Within r²SCAN, strontium hexafluorosilicate (R3̄m) is found to have a C11 of 110 GPa, a C12 of 57.6 GPa, a C13 of 37.9 GPa, a C33 of 157 GPa, a C44 of 30.4 GPa and a C14 of 5.3 GPa.